First-principles data

BaCuAlSi2(1 0 0) (I-4m2) (8.7 Å film) was studied in DFT-HSE06, where its work function equals 3.27 eV. Within PET-OMat-S (machine-learned potential), MnRhP (Pnma) is found to have a volume of 13.2 Å³ per atom.